| Crystal | Space group | Method | Result |
|---|---|---|---|
| YAcUO6 | #163 | r2SCAN | mean atoms-in-molecules (AIM) charge on Y 2.22 e; mean atoms-in-molecules (AIM) charge on Ac 2.39 e; mean atoms-in-molecules (AIM) charge on U 2.96 e; mean atoms-in-molecules (AIM) charge on O -1.26 e |
| Ag3TeS3 | P21/m | r2SCAN | mean atoms-in-molecules (AIM) charge on Ag 0.48 e; mean atoms-in-molecules (AIM) charge on Te 0.57 e; mean atoms-in-molecules (AIM) charge on S -0.67 e |
| La3Sb5O12 | #217 | r2SCAN | mean atoms-in-molecules (AIM) charge on La 2.21 e; mean atoms-in-molecules (AIM) charge on Sb 1.89 e; mean atoms-in-molecules (AIM) charge on O -1.34 e |
| Sc8Ta | #139 | r2SCAN | mean atoms-in-molecules (AIM) charge on Sc 0.51 e; mean atoms-in-molecules (AIM) charge on Ta -4.08 e |